r²SCAN gives Ru_i in amorphous TiSi2O6 (0 charge state, average over supercells) (remark: a learned potential made the glass) a Bader charge of Ru (at the start of migration) of 0.58 e, a net spin moment (at the start of migration) of 1 μB, a distance from Ru to its nearest atom (at the start of migration) of 2.02 Å and a strain energy of the glass (at the start of migration) of 1.11 eV.
r2SCAN on r2SCAN+rVV10 geometries predicts that a surface Ru atom (bonded to H and 9 Ru; 1.2 Å below the adsorbate-free surface's top heavy atom) beside intact adsorbed 2,2,6,6-tetramethyl-3,5-heptanedione (enol) on Ru(0001), with a quarter layer of O in hcp hollows (2×2) (coverage 0.57 per nm²) has a Bader charge of Ru (ground state) of 0.01 e and a Bader charge of Ru (with the core hole, counting its charge) of -0.26 e.
r²SCAN predicts that Ru_i in amorphous Ge2As3Se5 (charge 0 e, most stable site in each amorphous cell, cell-averaged) (remark: a learned potential made the glass; the guest binds to a flaw of the glass in some cells) has a Bader charge of Ru of 0.22 e and a net spin moment of 0.0 μB.
r²SCAN predicts that Ru migration by the interstitial mechanism in NiSi2 (space group Fm-3m) has a Bader charge of Ru (in the lowest state) of -1.36 e, a magnetic moment of Ru (in the lowest state) of 0 μB, a relaxation volume (in the lowest state) of 9.8 Å³, a shortest Ru-Si distance (in the lowest state) of 2.41 Å and a shortest Ru-Ni distance (in the lowest state) of 2.76 Å.